{"formula": "La2Bi2O7", "sg": "#4", "xc": "DFT-r2SCAN", "density of states effective mass for electrons [m0]": 1.6, "effective conduction band density of states (300 K) [cm⁻³]": 5.2e+19, "ΔE to next CB [eV]": 0.07, "effective mass of holes [m0]": 14, "effective hole mass for density of states calculations [m0]": 9.7, "effective density of states in the valence band at 300 K [cm⁻³]": 7.6e+20}
{"formula": "Bi3IrO7", "sg": "#2", "xc": "DFT-r2SCAN", "Bi 6s orbital occupancy per atom": 1.7, "normalized first moment of the occupied Bi 6s projected density of states about EF [eV]": -9.05, "Bi 6p orbital occupancy per atom": 1.3, "normalized first moment of the occupied Bi 6p projected density of states about EF [eV]": -4.45, "Ir 5d orbital occupancy per atom": 6.4, "normalized first moment of the occupied Ir 5d projected density of states about EF [eV]": -4.02}
{"formula": "W2(PO4)3", "sg": "#148", "xc": "r2SCAN+U", "paramagnetic Curie–Weiss temperature [K]": 8.9}
{"formula": "Ag5Ga7", "sg": "#12", "xc": "DFT-r2SCAN", "hyperbolic bandwidth [eV]": 0.00, "interband ε2 averaged over 800–2500 nm": 76}
{"formula": "NiPt6Al", "sg": "#69", "xc": "DFT-r2SCAN", "magnitude of the spin contribution to the nickel magnetic moment in the presence of SOC [μ_B]": 0.88, "magnitude of the spin contribution to the platinum magnetic moment in the presence of SOC [μ_B]": 0.16, "total spin moment M_spin with spin–orbit coupling (SOC) [μB per formula unit]": 1.74}
{"formula": "Cs5Hg19", "sg": "#87", "xc": "DFT-r2SCAN", "interband ε2 averaged over 800–2500 nm": 14}
{"formula": "HfVB4", "sg": "#71", "xc": "DFT-r2SCAN", "Hf 5d partial density of states at the Fermi level per eV per Hf atom": 0.23, "V 3d partial density of states at the Fermi level per eV per V atom": 1.06, "B 2p partial density of states at the Fermi level per eV per B atom": 0.065}
{"formula": "ScZrRhZn", "sg": "#99", "xc": "DFT-r2SCAN", "remark": "metallic, and in good metals electrons carry most of the heat", "bulk-to-shear modulus ratio": 3.14, "speed of sound (longitudinal) [km s⁻¹]": 4.89, "shear-wave speed cs [km s⁻¹]": 2.31, "average sound velocity [km s⁻¹]": 2.60, "TD [K]": 297, "minimal lattice thermal conductivity (k_min) [W/m·K]": 0.78}
{"formula": "TlNiCoCl6", "sg": "P312", "xc": "r2SCAN+U+rVV10", "V/N [Å³/atom]": 24.8}
{"formula": "FrAlPo2", "sg": "C2/c", "xc": "r2SCAN+rVV10 shifted to the HSE06 gap", "refractive index at 589 nm for light polarized almost perpendicular to the bc plane": 2.63, "b-axis refractive index at 589 nm": 2.76, "589 nm refractive index for polarization 10° off the c-axis": 2.82}
{"formula": "Sc6CP2", "sg": "P21/c", "xc": "DFT-r2SCAN", "V/N [Å³/atom]": 18.7}
{"formula": "Zr2BiS", "sg": "#160", "xc": "DFT-r2SCAN", "theoretical VBM–CBM gap [eV]": 0.00}
{"formula": "TiNi14Sn", "sg": "P4/mmm", "xc": "DFT-r2SCAN", "plasma frequency ωp [eV]": 3.07, "square root of the mean-square Fermi velocity [×10⁵ m/s]": 1.93, "figure of merit ρ0λ [×10⁻¹⁶ Ω m²]": 13.3, "ωp,min [eV]": 2.73, "maximum plasma frequency [eV]": 3.23, "resistivity × MFP along the best axis [×10⁻¹⁶ Ω m²]": 12.4}
{"formula": "Fr4TlBr5", "sg": "#79", "xc": "r2SCAN+rVV10", "principal EFG component Vzz at the Fr site [×10²¹ V/m²]": -5.98, "Fr quadrupolar asymmetry parameter ηQ": 0.88, "principal EFG component Vzz at the Tl site [×10²¹ V/m²]": -1.94, "Tl quadrupolar asymmetry parameter ηQ": 0.00}
{"formula": "Ca2FeRhSn4", "sg": "Amm2", "xc": "DFT-r2SCAN", "d ln M/d ln V": 0.88, "bulk modulus of elasticity [GPa]": 63.0}
{"formula": "VP2O7", "sg": "#14", "xc": "r2SCAN+U", "average QTAIM atomic volume of V [Å3]": 6.7, "average QTAIM atomic volume of P [Å3]": 2.8, "average QTAIM atomic volume of O [Å3]": 15.6}
{"formula": "Sr5Al2Bi", "sg": "#140", "xc": "DFT-r2SCAN", "total spin moment M_spin with spin–orbit coupling (SOC) [μB per formula unit]": 2.22}
{"formula": "SrPuO3 (strontium plutonate)", "sg": "#74", "xc": "DFT-r2SCAN", "V/N [Å³/atom]": 15.8}
{"formula": "RbAuThS3", "sg": "Cmcm", "xc": "r2SCAN+rVV10", "average electron effective mass [m0]": 0.50}
{"formula": "BaPuO4(OH)·H2O", "sg": "#2", "xc": "DFT-r2SCAN", "E_hull [meV/atom]": 6, "E_coh per atom [eV/atom]": 4.74, "mass density [g/cm^3]": 5.60, "formation energy per atom including spin-orbit coupling [eV/atom]": -2.118}
{"formula": "Pr2Zn17", "sg": "#166", "xc": "DFT-r2SCAN", "g(EF) [per eV per atom]": 0.20}
{"formula": "TaV2Mo6", "sg": "P-1", "xc": "DFT-r2SCAN", "electronic density of states N(EF) with SO coupling [per eV per atom]": 0.53}
{"formula": "double perovskite Sr2YOsO6", "xc": "DFT-r2SCAN", "pressure coefficient of the band gap dE_g/dP [meV/GPa]": -5.8, "theoretical bandgap volume deformation potential αV [eV]": 0.89, "theoretical hydrostatic deformation potential of the lowest direct gap (dE/d ln V) [eV]": 0.82, "d ln M/d ln V": 0.10, "bulk modulus of elasticity [GPa]": 153}
{"formula": "BaSrMg2", "sg": "Cm", "xc": "DFT-r2SCAN", "average QTAIM atomic volume of Ba [Å3]": 37.3, "average QTAIM atomic volume of Sr [Å3]": 28.0, "average QTAIM atomic volume of Mg [Å3]": 45.4}
{"formula": "Mo2Ni3Si", "sg": "#38", "xc": "DFT-r2SCAN", "principal EFG component Vzz at the Si site [×10²¹ V/m²]": 2.22, "Si quadrupolar asymmetry parameter ηQ": 0.14}
{"formula": "C34H22F4", "sg": "P-1", "xc": "r2SCAN+rVV10", "average electron effective mass [m0]": 1.60}
{"formula": "ordered Hf0.75Ti0.25Ir3", "sg": "#123", "xc": "DFT-r2SCAN", "unscreened free-electron (Drude) plasma energy [eV]": 5.55, "minimum principal-axis bare plasma energy ħω_p,min [eV]": 5.10, "lowest-energy plasmon [eV]": 14.01, "total solar absorptance of an opaque surface [%]": 40, "light transmittance τv of a 10 nm layer [%]": 18, "hyperbolic bandwidth [eV]": 0.00}
{"formula": "K4HoAc3S8", "sg": "#166", "xc": "r2SCAN+rVV10", "ΔEf [eV/atom]": -2.17}
{"formula": "Ta2MnCoIr2Zn2", "sg": "#115", "xc": "DFT-r2SCAN", "principal EFG component Vzz at the Ta site [×10²¹ V/m²]": -3.51, "Ta quadrupolar asymmetry parameter ηQ": 0.67, "magnitude of CQ(Ta) [MHz]": 269, "frequency of the uppermost Ta NQR line [MHz]": 54.9, "principal EFG component Vzz at the Mn site [×10²¹ V/m²]": 0.75, "Mn quadrupolar asymmetry parameter ηQ": 0.00}
{"formula": "Sc5CN4", "sg": "#87", "xc": "DFT-r2SCAN", "ε″ (interband, 0.5 eV)": 13, "ε″ (interband, 0.75 eV)": 2.0, "ε″ (interband, 1 eV)": 5.3, "ε″ (interband, 1.25 eV)": 9.9, "ε″ (interband, 1.5 eV)": 8.8, "ε″ (interband, 2 eV)": 6.5}
{"formula": "Tl3YAs2O6", "sg": "#164", "xc": "r2SCAN shifted to the HSE06 gap", "threshold energy for direct absorption of 1 per micrometer [eV]": 3.61, "theoretical absorption onset relative to the band gap [eV]": 0.09, "threshold energy for direct absorption of 10 per micrometer [eV]": 4.00, "α_direct at λ = 589 nm [per μm]": 0.00, "limiting efficiency of a 0.5-micrometre-thick solar cell based on the direct absorption spectrum [%]": 0.9}
{"formula": "LaFeN3", "sg": "#12", "xc": "DFT-r2SCAN", "energy separation to the next valence band of the same spin [eV]": 0.05}